Simulation summary

Crystal & System & Method & Remark & ⁷¹Ga QCC (C_Q) [MHz] & Asymmetry parameter η of the electric field gradient tensor \\
\hline
amorphous Ga$_{2}$O$_{3}$ & Ga atom (bonded to 5 O; 3.91 Å from the defect) at an O vacancy (charge 0; the missing O was bonded to 4 Ga; nearest metals Ga at 2.0 Å, Ga at 2.1 Å, Ga at 2.3 Å, Ga at 2.3 Å and Ga at 3.1 Å) & r2SCAN & such values missed their lab check; a learned potential made the glass & -23.2 & 0.62 \\